Calculated properties

* perovskite CaSnO$_{3}$(001)/GaAs(110) heterointerface: r2SCAN+rVV10 with HSE06 band edges valence band lineup (CaSnO$_{3}$ measured from GaAs) -3.69 eV, conduction band lineup (CaSnO$_{3}$ measured from GaAs) -0.786 eV